Simulation summary

Formula	Symmetry	System	Functional	Tensile surface stress averaged over directions [N/m]
La₃FeInS₇(10-10) surface	P6₃	half a layer of Fe termination above S, S, S, La, LaS, InS, La, S, S, S, S, La, InS, LaS, La, S, S, S, 2 Fe and S	DFT-r2SCAN	-0.4
NiPt₂O₆(0001) surface	P-31m	half a layer of Ni termination above 3 O	DFT-r2SCAN	-1.2